Calculated properties

KV2Cl6 [P-31m]; r2SCAN meta-GGA; unit cell dimension a: 6.267 Å; unit-cell parameter c: 7.046 Å; crystal density: 2.450 g/cm³; average distance from each atom to its closest neighbor: 2.509 Å; mean bond length at the Cl site for 2-fold coordination: 2.433 Å
Ti3V3C5N [P4/mmm], C-site P (site 3 of 3), substituted fraction x = 1/20; r2SCAN meta-GGA (remark: doubtful: the cells may be in different spin or electronic states, so their differences needn't come from the stated change); unit cell dimension a: 3.024 Å; unit-cell parameter c: 12.72 Å; lattice volume change on a per-atom basis: 2.712 %